Q: What does r²SCAN+U give for CeMoO$_3$ [R3c]?
A: The enthalpy of formation is -2.91 eV/atom.

Task: estimate the GGA-PBE result for ErCrB4 [Cmmm].
Answer: enthalpy of formation -0.69 eV/atom